Computed values

According to r²SCAN with HSE06 band edges, a Si substitutional on O in Ga1 In1 O4 Zn1 (space group R3m) (at the 3a Wyckoff position with 1 Zn + 3 In neighbours, average distance 2.13 Å) (remark: a lower state may be missing; a further charge may be stable) has a q_max (stable charge states) of 6 e and a lowest stable charge state q of 3 e. According to transition-state theory on ωB97M-V//r²SCAN+rVV10, bis(ethylbenzene)molybdenum adsorbed on a full inhibitor layer of bis(dimethylamino)dimethylsilane (bound by SiMe2(NMe2)2 + H* → SiC4H12N* + C2H7N; 2.1 per nm²) on a-SiO2 with an OH site density of 4.1 sites/nm² (1.45 nm² periodic slab model) (remark: not checked against measurements; one patch of a glass that a learned potential made; the slab has a lower form; with estimated vibrations) has a kB T² d ln k_des/dT for molecular desorption at 250 °C of 0.90 eV, a common logarithm of k_des in s⁻¹ for the molecularly adsorbed species leaving intact at 150 °C of 7.8, a common logarithm of k_des in s⁻¹ for the molecularly adsorbed species leaving intact at 250 °C of 9.8 and a common logarithm of k_des in s⁻¹ for the molecularly adsorbed species leaving intact at 350 °C of 11.2.